| Crystal | Symmetry | System | experiment | Functional | Result |
|---|---|---|---|---|---|
| 8H-ZnS | P63mc | (10-10) surface, ending in half a plane of Zn2S2 over Zn3S3, from the bulk band edges | ZnS (zincblende, F-43m): electron affinity 3.9 eV | r2SCAN meta-GGA | electron affinity 3.85 eV |
| rhombohedral Bi₂MnTe₄ (manganese bismuth telluride) | R3̄m | - | - | r²SCAN+rVV10 | net magnetic moment μ 0.00 Bohr magnetons per atom |